First-principles data

We ran DFT (r2SCAN) on a neutral V_Al center in Ti₆Al₂C₅ (No. 166) (Al-rich) and found that its E_f is 1.82 eV.

We ran DFT (r2SCAN) on Ni₈GeSi₇ (No. 2) and found that its formation energy per atom is -0.44 eV/atom.

We ran r2SCANh on Mn₁₁AuSe₁₂ (No. 12) and found that its ρ is 5.99 g/cm^3 and its energy above the lowest-energy combination of other phases is 63 meV atom⁻¹.

When the (01-18) surface of GdCd7Zn8AsTe7Se8 (R3m) is calculated with DFT (r2SCAN), the surface energy per unit area is 0.38 J/m2.